According to DFT (r2SCAN), ordered In1.5Al0.5O3 (space group R-3) has a phononic thermal conductivity κ_ph parallel to the crystallographic a axis at 300 K from the BTE at the r2SCAN level of 13.62 W/(m·K), a lattice contribution to the thermal conductivity along b at 300 K (Boltzmann transport, r2SCAN meta-GGA) of 13.62 W/(m·K), a lattice thermal conductivity along the c axis at 300 K (BTE, r2SCAN) of 11.24 W/(m·K), a phonon MFP at 50% of cumulative κ_L at 300 K from the Boltzmann transport equation with r2SCAN of 129.5 nm, a lattice contribution to the thermal conductivity at 300 K (directional average, single isotope per element, r2SCAN + BTE) of 12.83 W/(m·K) and a Γ_4ph/Γ_total of heat-carrying phonons at 300 K (r2SCAN, BTE) of 2.7 %.

At the DFT (r2SCAN) level, CaPt3O6 (space group Immm) shows a phononic thermal conductivity κ_ph parallel to the crystallographic a axis at 300 K from the BTE at the r2SCAN level of 9.51 W/(m·K), a lattice contribution to the thermal conductivity along b at 300 K (Boltzmann transport, r2SCAN meta-GGA) of 12.49 W/(m·K), a lattice thermal conductivity along the c axis at 300 K (BTE, r2SCAN) of 11.04 W/(m·K), a phonon MFP at 50% of cumulative κ_L at 300 K from the Boltzmann transport equation with r2SCAN of 59.8 nm, a lattice contribution to the thermal conductivity at 300 K (directional average, single isotope per element, r2SCAN + BTE) of 11.08 W/(m·K) and a Γ_4ph/Γ_total of heat-carrying phonons at 300 K (r2SCAN, BTE) of 9.0 %.

According to DFT (r2SCAN), Mg2SnGeN4 (space group Pmn21) has a phononic thermal conductivity κ_ph parallel to the crystallographic a axis at 300 K from the BTE at the r2SCAN level of 58.93 W/(m·K), a lattice contribution to the thermal conductivity along b at 300 K (Boltzmann transport, r2SCAN meta-GGA) of 42.28 W/(m·K), a lattice thermal conductivity along the c axis at 300 K (BTE, r2SCAN) of 55.00 W/(m·K), a phonon MFP at 50% of cumulative κ_L at 300 K from the Boltzmann transport equation with r2SCAN of 390.7 nm, a lattice contribution to the thermal conductivity at 300 K (directional average, single isotope per element, r2SCAN + BTE) of 57.50 W/(m·K) and a Γ_4ph/Γ_total of heat-carrying phonons at 300 K (r2SCAN, BTE) of 2.1 %.

At the r²SCAN+rVV10 level, Cu2ZnSnTe2Se2 (space group C2) (remark: without scattering by electrons) shows a phononic thermal conductivity κ_ph parallel to the crystallographic a axis at 300 K from the BTE at the r2SCAN level of 6.80 W/(m·K), a lattice contribution to the thermal conductivity along b at 300 K (Boltzmann transport, r2SCAN meta-GGA) of 7.09 W/(m·K), a lattice thermal conductivity along the c axis at 300 K (BTE, r2SCAN) of 7.21 W/(m·K), a lattice contribution to the thermal conductivity at 300 K (directional average, single isotope per element, r2SCAN + BTE) of 7.05 W/(m·K) and a lattice thermal conductivity along the most conductive direction at 300 K (BTE, r2SCAN) of 7.25 W/(m·K).